Computed values

compound & theory & remark & effective work function [eV] \\
\hline
film of crystalline Cr3Mg on amorphous HfO2, with 7 O/nm² at the interface & r2SCAN & a learned potential made the glass; this method failed its lab check & 3.835 \\
film of crystalline Nb3ZrN4 on amorphous Al2O3, with 4.5 O/nm² at the interface & r2SCAN & a learned potential made the glass; this method failed its lab check & 4.738 \\